Computed values

MnOF3 (P42/mnm) by r2SCAN+rVV10 (remark: the magnetic order is undecided) => max. atomic moment 1.92 μ_B, net magnetization 0.41 T, magnitude of the spin polarisation of the Fermi-level density of states 100 %, lowest energy among non-FM spin configurations, referenced to FM 3.1 meV per magnetic atom
Na₂TiCl₄ (sodium titanium chloride) (Pbam) by r2SCAN+U+rVV10 => max. atomic moment 1.56 μ_B, net magnetization 0.00 T, lowest energy among non-FM spin configurations, referenced to FM -10 meV per magnetic atom